First-principles data

Task: estimate the DFT-r2SCAN result for an In atom (bonded to 6 O; 3.17 Å from the defect) at interstitial H (charge -1; as a hydroxyl; nearest metals In at 2.6 Å, In at 2.7 Å, In at 2.9 Å, In at 3.2 Å and In at 3.2 Å) in amorphous In2O3 (a-In2O3) (remark: such values missed their lab check, which had only other elements; a learned potential made the glass; metals trap two of the electrons, and in HSE06 such forms are almost never as stable as charge +1; includes a lasting rearrangement of the glass).
Answer: C_Q (e²qQ/h) of ¹¹⁵In -135 MHz and electric field gradient asymmetry parameter 0.53

Q: What does PBEsol on HSE06 geometries give for a Si dangling bond (backed by two Si and one O) (charge -1; 0.1 Å into the Si from the Si/SiO2 interface at the channel's lower face; nearest its centre are Si at 0.0 Å, O at 1.7 Å and Si at 2.4 Å) in a stack of (001) silicon with Hf0.5Zr0.5O2 over an interlayer of SiO2 (remark: atoms' shifts narrowly missed their lab check; one small model of the interface)?
A: The initial-state Si 2p BE with the defect minus that without it, for one atom 0.0 Å from the defect center is -1.04 eV, the initial-state O 1s BE with the defect minus that without it, for one atom 1.7 Å from the defect center is -0.68 eV, the initial-state contribution to the defect-induced Si 2p binding-energy shift ΔE_B, averaged over 2 atoms at a distance of 2.4 Å from the defect center is -0.48 eV, the initial-state Si 2p BE with the defect minus that without it, for one atom 3.3 Å from the defect center is -0.38 eV, the initial-state contribution to the defect-induced Si 2p binding-energy shift ΔE_B, averaged over 2 atoms at a distance of 3.9 Å from the defect center is -0.31 eV and the initial-state O 1s core-level shift (CLS) in binding energy due to the defect for a single atom at 4.0 Å from its centre (lower in value of 2 inequivalent sites there) is -0.18 eV.

Q: What does DFT-r2SCAN give for an In atom (neighbours O at 2.08, 2.09, 2.17, 2.26, 2.28 and 2.28 Å; nearest metal Zn at 3.01 Å; 2.67 Å from the defect) at interstitial H (charge +1; as a hydroxyl; nearest metals Zn at 2.4 Å, Zn at 2.5 Å, In at 2.6 Å, In at 2.7 Å and In at 2.7 Å) in non-crystalline In-Zn oxide of metal composition In:Zn = 1:3 (remark: such values missed their lab check, which had only other elements; a learned potential made the glass)?
A: The C_Q (e²qQ/h) of ¹¹⁵In is -226 MHz and the electric field gradient asymmetry parameter is 0.31.

Task: estimate the r²SCAN+rVV10 with PBEsol's Born charges and ε∞ result for the anatase polymorph of TiO2 with 1 Al and 1 P incorporated substitutionally at Ti sites for every 16 formula units (space group P1, lowest-energy configuration sampled, fully relaxed at zero pressure, a ≤ b in the parent anatase frame, single domain, strain held fixed, 0 K) (remark: this method missed its lab check; the cell is polar, so this may be a frozen ferroelectric's response).
Answer: zero-frequency relative permittivity along a 39.6

Task: estimate the DD-PBE0 on HSE06 geometries result for a germanium–boron defect pair (Ge_Si–B_Si) in beta-silicon nitride (charge 0, spin 1/2, about Cs symmetry, nucleus: Si with 4 N at 1.70 to 1.81 Å, 1.81 Å from the atom with the most spin).
Answer: net spin within the atom's Voronoi cell 0.002 electrons

Task: estimate the transition-state theory on HSE06-D3(BJ)//r²SCAN+rVV10 with a ωB97M-V cluster correction result for the etch step (*Si)(*SiF)SiF2 + HCl(g) → (*Si)SiClF2 + *SiHF (HCl breaking the Si-Si chain bond; once the site has reacted with 1 F2) on Si(110), with one F on each top Si atom (1.25 nm² cell) (remark: r2SCAN+rVV10 missed its lab check on barriers).
Answer: log10 of the elementary-step rate per free surface site in s⁻¹ from the gas at p = 1 Torr and T = 25 °C -25.7, log10 of the elementary-step rate per free surface site in s⁻¹ from the gas at p = 1 Torr and T = 250 °C -13.6, log10 of the elementary-step rate per free surface site in s⁻¹ from the gas at p = 1 Torr and T = 600 °C -7.0, common logarithm of the rate coefficient in s⁻¹ for crossing the barrier from the adsorbed state at 25 °C -20.1 and common logarithm of the rate coefficient in s⁻¹ for crossing the barrier from the adsorbed state at 250 °C -6.6

Q: What does DFT-r2SCAN give for an extra Ge atom in amorphous SiO2 with one OH group to six Si (Fermi level at mid-gap) (remark: not checked against measurements; the glass is a bond-switching model; no lower charge was tried)?
A: The equilibrium charge state is 0.00 e.

Task: estimate the RPBE ΔSCF on r²SCAN+rVV10 geometries result for a Mo atom (in Cl4Mo; bonded to 4 Cl, and to 3 Ti of the surface) of the adsorbed product of the step MoCl5 → MoCl4* + Cl* on clean Ti(0001) surface (surface coverage 0.84 nm⁻²) (remark: its lab check passed, but had no case like this; its calibration, in a metal, may not carry over; the product may have lower forms; less sure for a transition metal in a compound).
Answer: Mo 3d5/2 BE (vs. E_F, one-point calibration to experiment) 227.35 eV

Q: What does r²SCAN+rVV10 give for a substitutional iridium impurity at the magnesium site (Ir_Mg) in tetragonal ordered Mg0.5Zn0.5Se [P-4m2] (chemically ordered alloy) (remark: the spin is unsure)?
A: The m_loc(Ir), q = 0, PAW-sphere projection is 1.77 μB and the m_loc(Ir), q = -1, PAW-sphere projection is 1.26 μB.

Q: What does transition-state theory on r²SCAN+rVV10 with PBEsol's prefactor give for a single Ta adatom at a close-packed step of Nb(110) (remark: this method missed its lab check on barriers; the program warned about an electronic state; the slab's magnetism may be an artefact)?
A: The intralayer hop rate per path on the terrace, 25 °C is 1.3e+06 s⁻¹, the intralayer hop rate per path on the terrace, 100 °C is 2e+07 s⁻¹, the intralayer hop rate per path on the terrace, 250 °C is 4.7e+08 s⁻¹ and the intralayer hop rate per path on the terrace, 400 °C is 2.7e+09 s⁻¹.

Task: estimate the PBE0-D3(BJ)/SMD//B3LYP-D4 with no outer waters result for the aqueous equilibrium [Ce(H2O)8]³⁺ + C6H4NO2⁻ ⇌ [Ce(C6H4NO2)(H2O)7]²⁺ + H2O (ligand, in any protonation state: picolinate) (remark: the same calculation in ωB97M-V/SMD missed its lab check; the method's mean absolute error on like measurements is 10.0 log units).
Answer: common logarithm of the equilibrium binding constant at 25 °C 8.1

Q: What does DFT-PBEsol give for a single W adatom on Al(111) with Ru in a quarter of its top layer (remark: not checked against measurements; a lower route may have been missed; a lower site may have been missed; the adatom is metastable, as it's lower once it enters or rearranges the surface; the adatom is partly embedded, or the surface buckles under it; probably depends on the cell's size; functionals disagree on its spin; the added element's arrangement is assumed)?
A: The exchange-mechanism migration barrier of the adatom at the surface is 0.046 eV.

Task: estimate the transition-state theory on r²SCAN+rVV10 result for Ag/Zn(0001) (single adatom, B step, triangular microfacet) (remark: this method missed its lab check on barriers; the prefactor is assumed, and may be tenfold off; only a scale, as the barrier is under 3 kT).
Answer: exchange rate per path for step descent at 25 °C 7.5e+11 s⁻¹, exchange rate per path for step descent at 100 °C 8.4e+11 s⁻¹, exchange rate per path for step descent at 250 °C 9.4e+11 s⁻¹ and exchange rate per path for step descent at 400 °C 1e+12 s⁻¹

Q: What does r²SCAN ΔSCF on r²SCAN+rVV10 geometries give for a Cl atom (bonded to W, and to Ru of the surface) of intact adsorbed WOCl4 on O(2×2)/Ru(0001) surface with hcp-site O at 1/4 ML coverage (surface coverage 0.99 nm⁻²) (remark: not checked against measurements; at best metastable, as a reacted form is lower)?
A: The BE(Cl 2p3/2) + Φ(adsorbate-free surface) − BE(Cl 2p3/2, Cl bonded to W in WOCl4 gas) is -2.71 eV, the Cl 2p3/2 BE shift, initial-state part (adsorbate-free surface WF added, reference: Cl bonded to W in gas-phase WOCl4) is -0.34 eV and the electronic relaxation part of the work-function-corrected chlorine 2p3/2 XPS shift vs. Cl attached to W in WOCl4 vapour (Φ of the adsorbate-free surface added) is -2.37 eV.

Q: What does r²SCAN molecular dynamics give for one impact of a neutral 25 eV Ar atom on hydroxylated monoclinic HfO2(001), with 7.6 bridging OH per nm² (incident along the normal, aimed at a point 0.1 Å from the highest Hf atom, on a line that passes 1.83 Å from O at the top and 1.78 Å from O 0.3 Å below the top, slab at 0 K, depths below the host's highest atom, negative above it) (remark: one trajectory, not a mean)?
A: The potential energy gain after 1.2 fs is -0.03 eV, the potential energy gain after 7.1 fs is -0.01 eV, the potential energy gain after 13 fs is 0.31 eV, the potential energy gain after 18.9 fs is 1.90 eV, the potential energy gain after 26.3 fs is 11.39 eV and the potential energy gain after 30.5 fs is 19.52 eV.

Task: estimate the r²SCAN molecular dynamics result for one impact of a neutral 25 eV H atom on MgO(100) surface without adsorbates (incident along the normal, aimed at a point 0.1 Å from the highest Mg atom, on a line that passes 0.10 Å from Mg at the top and 0.09 Å from O 2.1 Å below the top, slab at 0 K, depths below the host's highest atom, negative above it) (remark: the pseudopotentials make the closest collision's repulsion too high; one trajectory, not a mean).
Answer: projectile kinetic energy at 0.1 fs 25.04 eV, projectile kinetic energy at 1 fs 25.10 eV, projectile kinetic energy at 1.9 fs 25.12 eV, projectile kinetic energy at 2.9 fs 24.11 eV, projectile kinetic energy at 3.9 fs 13.18 eV and projectile kinetic energy at 4.4 fs 0.89 eV